Computed values

tetragonal Lu2Nb3N (P4/nmm, tetragonal) by DFT (r2SCAN) → magnetic moment per atom 0.00 μ_B/atom
tetragonal Ni11Ge3S2 (I4/mmm, tetragonal) by r2SCAN+rVV10 (remark: the magnetic order is undecided) → magnetic moment per atom 0.00 μ_B/atom
Pd2Cu10AgAu11 (P4mm) by DFT (r2SCAN) → magnetic moment per atom 0.00 μ_B/atom
tetragonal Ba4CaPt2In (I4/mcm, tetragonal) by DFT (r2SCAN) → magnetic moment per atom 0.00 μ_B/atom
tetragonal Li3AsSe4 (I-42m, tetragonal) by r2SCAN+rVV10 → magnetic moment per atom 0.00 μ_B/atom
trigonal Mn2IrB5 (P-3m1, trigonal) by DFT (r2SCAN) → magnetic moment per atom 0.00 μ_B/atom
tetragonal ZnBeS2 (I-42d, tetragonal) by HSE06+D3 → magnetic moment per atom 0.00 μ_B/atom
orthorhombic PtGa3 (Cmcm, orthorhombic) by DFT (r2SCAN) → magnetic moment per atom 0.00 μ_B/atom